Simulation summary

1. GeSiS [P222$_1$]: r2SCAN+rVV10 calculated direct band gap 1.58 eV
2. HgSiS$_2$F$_6$ [P$\bar{1}$]: HSEsol calculated direct band gap 2.05 eV, calculated SOC-corrected band gap 1.88 eV, calculated density 4.51 g/cm³, energy above the convex hull of competing phases 144 meV/atom
3. CdBeSe2 [Pna21]: HSE06 calculated direct band gap 2.83 eV, calculated density 5.23 g/cm³, energy above the convex hull of competing phases 32 meV/atom
4. RuLu$_2$O$_6$ [C2/c]: HSE06 calculated direct band gap 2.22 eV, calculated density 8.27 g/cm³
5. V$_2$CaO$_6$ [C2/m]: HSE06 calculated direct band gap 4.44 eV
6. TaKS$_4$ [P1]: HSE06 calculated direct band gap 2.30 eV, calculated density 3.13 g/cm³, energy above the convex hull of competing phases 81 meV/atom
7. RhFeO$_3$ [R$\bar{3}$]: r2SCAN+U calculated direct band gap 1.26 eV
8. Tc$_3$Bi$_4$O$_{12}$ [Aea2]: HSE06 calculated direct band gap 2.55 eV, calculated density 8.65 g/cm³, energy above the convex hull of competing phases 45 meV/atom
9. ZrAuTl [F-43m]: SCAN calculated direct band gap 1.09 eV
10. TiAlYSrO$_6$ [P4$_2$/n]: HSE06 calculated direct band gap 4.73 eV, calculated SOC-corrected band gap 4.73 eV
11. MnGeTeO$_6$ [Pna2$_1$]: r2SCAN+U+rVV10 calculated direct band gap 0.09 eV
12. Ga$_2$MgGeO$_6$ [P2$_1$/c]: r2SCAN calculated direct band gap 3.26 eV
13. GeB$_2$Se$_5$ [C2]: r2SCAN+rVV10 calculated direct band gap 1.86 eV
14. Sn$_5$Cu$_6$O$_{16}$ [P$\bar{1}$]: r2SCAN+rVV10 calculated direct band gap 0.54 eV
15. CsK$_4$GeO$_4$NH$_2$ [C2]: r2SCAN calculated direct band gap 3.66 eV
16. Cu$_2$PbO$_4$ [I4$_1$/a]: HSE06 calculated direct band gap 0.53 eV
17. NbScF$_7$ [P4$_2$/mnm]: r2SCAN+rVV10 calculated direct band gap 0.60 eV
18. AgSc$_2$O$_6$P [Pna2$_1$]: r2SCAN+rVV10 calculated direct band gap 2.72 eV
19. Mn$_2$MgTe$_3$ [I$\bar{4}$m2]: HSE06 calculated direct band gap 3.13 eV, calculated SOC-corrected band gap 2.87 eV
20. Co$_2$NaF$_6$ [P312]: r2SCAN+U calculated direct band gap 1.90 eV
21. W$_2$ScN$_5$ [Cmcm]: r2SCAN calculated direct band gap 0.67 eV
22. LiNbO3-type TiMnO$_3$: r2SCAN+U calculated direct band gap 2.39 eV
23. Ba2RhO5 [Pnma]: HSE06 calculated direct band gap 1.63 eV
24. Pb2TiVO6 [I4mm]: HSE06 calculated direct band gap 3.18 eV
25. HfMnBi$_2$S$_6$ [Pbcn]: r2SCAN+rVV10 calculated direct band gap 1.71 eV
26. ZnRb$_5$GeBr$_3$ [P$\bar{4}$m2]: r2SCAN calculated direct band gap 0.07 eV
27. Re$_2$Nb$_2$Ba$_3$O$_{12}$ [Pn$\bar{3}$m]: HSE06 calculated direct band gap 0.69 eV, calculated density 7.50 g/cm³
28. Mo$_4$Li$_3$O$_5$N$_3$ [P6$_3$mc]: r2SCANh calculated direct band gap 1.81 eV, calculated density 6.01 g/cm³, energy above the convex hull of competing phases 27 meV/atom
29. Zr3B2P8O24F10 [P-1]: HSE06 calculated direct band gap 6.77 eV
30. CoSbO$_3$ [P4/nmm]: r2SCAN+U+rVV10 calculated direct band gap 0.53 eV
31. NaCa3RuO6 [R-3c]: HSE06 calculated direct band gap 2.86 eV
32. SnBiLaS$_5$ [Pmc2$_1$]: r2SCAN+rVV10 calculated direct band gap 0.43 eV